DFT results

Si(nPr)(OMe)3 adsorbed on amorphous SiO2 with 2.1 OSiMe3 and 2.1 OH per nm², molecular adsorbate, areal density 0.69 nm⁻²
functional: r2SCAN+rVV10
remark: one small patch, and a learned potential made the glass; the surface is metastable, as it has a lower form
shortest hydrogen bond donated by surface O-H groups, H···O distance: 1.73 Å
largest Si-O bond length change upon adsorption: 0.024 Å
largest C-O bond length change upon adsorption: 0.011 Å